formula, space group, system, theory, remark, result
bare monoclinic HfO2(001), -, "surface O atom (bonded to Hf, and to C of the adsorbate; 0.2 Å above the adsorbate-free surface's top heavy atom) beside intact adsorbed hexafluoroacetylacetone (enol), coverage 0.95 per nm²", r2SCAN ΔSCF on r2SCAN+rVV10 geometries, "its lab check passed, but had no case like this; the surface is metastable, as it has a lower form; at best metastable, as a reacted form is lower; a bond of the surface opens", "core-level O 1s binding energy (from the vacuum level of the adsorbate-free surface, calibrated to one measured line) 537.06 eV; core-level O 1s binding-energy shift (relative to the substrate's own line) 1.01 eV; initial-state part of the O 1s shift (relative to the substrate's own line) 0.18 eV; final-state (screening) part of the O 1s shift (relative to the substrate's own line) 0.83 eV"
reaction CH3OH* → CH3* + OH* on Mo(110) precovered with 1.1 PhMe per nm², -, slab area 1.75 × 10⁻¹⁴ cm² per cell, rev-vdW-DF2, -, C-O distance in the transition state (breaking bond) 2.14 Å; magnitude of the transition state's imaginary frequency (rigid slab) 384 cm-1; net Bader charge on the adsorbate in the transition state -0.46 e; zero-point correction to the forward barrier -0.16 eV
amorphous InGaZnO4 with a low mass density of 5.53 g cm⁻³, -, "Zn atom (bonded to 4 O; 3.45 Å from the defect) at an O vacancy holding one H (charge -1; as H on metal; the missing O was bonded to 3 In and 1 Zn; nearest metals Zn at 2.1 Å, In at 2.3 Å, In at 2.5 Å, In at 2.5 Å and In at 2.8 Å)", r²SCAN, "such values missed their lab check; a learned potential made the glass; it may ionize in a larger cell; metals trap two of the electrons, and in HSE06 such forms are almost never as stable as charge +1", quadrupole coupling C_Q of ⁶⁷Zn 27.4 MHz; field-gradient asymmetry η 0.58
gas-phase dissociative ionization e⁻ + Ti(NMe2)3(O2CH) → Ti(NMe2)3 + O2CH⁺ (rearranged) + 2 e⁻, -, -, r2SCAN-D4//ωB97X-D3(BJ), not checked against measurements, thermochemical threshold energy at 0 K 12.71 eV
a-In–Ga–Zn–O with cation ratio In:Ga:Zn = 1:3:6, -, "Ga atom (bonded to 4 O and 1 H; to 4 O without the defect; 1.89 Å from the defect) at interstitial H (charge -1; as H on metal; nearest metals Zn at 1.7 Å, Ga at 1.9 Å, Ga at 2.8 Å, In at 2.8 Å and Zn at 2.9 Å)", r²SCAN, "not checked against measurements; a learned potential made the glass; usually not the lowest form at this charge; without the cell's charged background, about 0.2 eV higher per unit of positive charge; with the core hole its sign may differ", initial-state Ga 1s binding-energy shift (relative to its element's mean in the defect-free film) 0.19 eV; initial-state Ga 1s binding-energy shift (relative to the same atom without the defect) 0.11 eV
hydroxyl-terminated α-Al2O3(0001) (15.3 μ-OH/nm²), -, "band of the antisymmetric Al-O stretch of OH bonded to three Al (mixed with the skeletal bend at Al bonded to six O; one mode per cell) at the reacting site after the step O-SiMe3* + AlMe3 → O-AlMe2* + SiMe4 (earlier: SiMe3(NMe2) binds at O-H and loses NMe2 as HNMe2), computational cell 1.4 nm² in area", rev-vdW-DF2, the product may have lower forms, mean length of the stretching bonds 1.900 Å
rutile TiO2, P42/mnm, "Ga on Ti's site, net spin 1 μB at charge 0 and 0 μB at charge -1", HISS, depends on the cell's size; such values missed their lab check, "effective phonon energy (charge 0, along the 0/-1 configuration coordinate) 35 meV; relaxation energy (charge -1, from the geometry of charge 0) 1.59 eV; Huang Rhys factor (charge -1, from the geometry of charge 0) 40; effective phonon energy (charge -1, along the 0/-1 configuration coordinate) 36 meV; emission width at 0 K (electron capture at charge 0) 0.58 eV"
diamond cubic Si, Fd-3m, "Bi on Si's site next to interstitial Ni, net spin 0 μB at charge +1 and 1 μB at charge 0", r²SCAN, "the pair isn't bound at some charges; depends on the cell's size; from an extrapolated curve; such barriers missed their lab check, and real ones can be far lower", classical capture barrier from the configuration-coordinate curves (hole capture at charge 0) 2.40 eV
gallium nitride (GaN), F-43m, "under (111)[1-10] shear, all other stress components relaxed", r²SCAN, -, distance between the Ga-N neighbours that the load stretches most (at 0% shear strain) 1.950 Å; distance between the Ga-N neighbours that the load stretches most (at 1.4% shear strain) 1.951 Å; distance between the Ga-N neighbours that the load stretches most (at 3.5% shear strain) 1.951 Å; distance between the Ga-N neighbours that the load stretches most (at 7% shear strain) 1.954 Å; distance between the Ga-N neighbours that the load stretches most (at 10.5% shear strain) 1.957 Å; distance between the Ga-N neighbours that the load stretches most (at 14% shear strain) 1.962 Å
alpha-cristobalite SiO2 (101) surface carrying 4.9 × 10¹⁴ single silanols/cm², -, "band of the skeletal bend at N bonded to two C and Hf (mixed with the Hf-N stretch of N bonded to two C and Hf; bend of OH bonded to Hf and Zr; one mode per cell) at the reacting site after the step Zr-O-H* + Hf(NMe2)4 → Zr-O-Hf(NMe2)3* + HNMe2 (earlier: ZrCl4 binds at O-H and loses Cl as HCl, then H2O replaces the grafted group's Cl with OH, releasing HCl (three times)), computational cell 1.6 nm² in area", rev-vdW-DF2, not checked against measurements; the product may have lower forms, "infrared intensity (per cell, field normal to the surface) 0.6 km/mol"
Ge(110)–H (one H per surface Ge) after uptake of 17.7 O per nm², -, "periodic surface cell, 1.36 nm² in area", r2SCAN+rVV10, "a rebuilt layer, which a real surface needn't reach", mean Bader charge before the modification (surface Ge bonded to 4 O of the added atoms) 0.31 e; mean Bader charge after the modification (surface Ge bonded to 4 O of the added atoms) 1.86 e; mean length of the intact back bonds to Ge before the modification (surface Ge bonded to 4 O of the added atoms) 2.435 Å; mean length of the intact back bonds to Ge after the modification (surface Ge bonded to 4 O of the added atoms) 2.418 Å
BSG dielectric containing four boron atoms per 15 silicon atoms (represented by Si30B8O72), -, "reaction B-O + HCl → B-Cl + H-O of one molecule with one B-O bond, single B–O bond (1.36 Å) selected for a low-lying transition state, with the B under attack coordinated by 3 O and the leaving O coordinated by 1 B + 1 Si, angle to the bond 138°, reactant complex (molecule adjacent, unreacted)", r2SCAN+rVV10, the glass is a bond-switching model, Bader charge of the attacked B 2.44 e; Bader charge of the leaving O -1.63 e; Bader charge of the molecule's Cl -0.33 e; Bader charge of the transferred H 0.34 e